Computed values

When Ag4 Au3 Mg2 [C2/m, monoclinic] is calculated with HSE06 hybrid DFT, the N(E) within ~0.4 eV of EF is 0.234 states/eV per atom.
We ran BLYP on β-MgMoO4 [C2/m] (remark: doubtful: it includes the strain energy of another functional's geometry) and found that its E_form is -2.52 eV per atom. In the lab, it shows a formation enthalpy of -329.9 kcal/mol (298 K).
When Rb2PbSnF6 [R3] is calculated with HSE06 hybrid DFT, the calculated maximum bandgap in the neighbourhood of the Fermi energy is 4.962 eV and the calculated occupied-unoccupied gap is 4.962 eV.
When Ga4 Mn3(10-11) [R-3m, rhombohedral] (10.6 Å film) is calculated with PET-OMat-S (machine-learned potential), the surface energy σ is 1.29 J/m2.
We ran MACE-MPA-0 (machine-learned potential) on a substitutional Sc impurity at the Nb site (ScNb) in A15 Nb3Al (1 in 24) and found that its substitution energy E_sub is 0.08 eV.
We ran r2SCAN meta-GGA on Br3 Fr1 Mn1 [P6_3/mmc, hexagonal] (remark: not the ground state) and found that its elastic Debye temperature θD is 121.0 K.
When Al8 Co2 Fe1(001) [Immm, orthorhombic] (10.6 Å film) is calculated with r2SCAN meta-GGA (remark: not the ground state; doubtful: it includes the strain energy of another functional's geometry), the surface energy σ is 1.93 J/m2.
When C1 Sb2 Ti4 [I4/mmm, tetragonal] is calculated with HSE06 hybrid DFT (remark: doubtful: it includes the strain energy of another functional's geometry), the E_form is -0.65 eV per atom.
We ran PET-OMat-S (machine-learned potential) on Ni5 Ru4 V4 [I4/m, tetragonal] and found that its K0 is 216 GPa.
When a substitutional Se impurity at the Be site (SeBe) in orthorhombic BeSiN2 [Pna2_1, orthorhombic] (12.5% Se) is calculated with HSE06 hybrid DFT, the calculated maximum bandgap in the neighbourhood of the Fermi energy is 2.811 eV and the calculated occupied-unoccupied gap is 2.811 eV.
We ran r2SCAN0 on Mn1 O8 Ti3 [Cm, monoclinic] and found that its largest atomic spin magnetic moment is 2.655 μB.
We ran PET-MAD-S 1.6+D3(BJ) (machine-learned potential) on a neutral missing Zn atom (VZn) (site 1 of 2) in Cd1 O4 Sn1 Zn2 [Pm, monoclinic] (32-atom cell, from the pure elements) (remark: doubtful: a label or description may not fit the structure that was computed) and found that its E_f is 4.18 eV.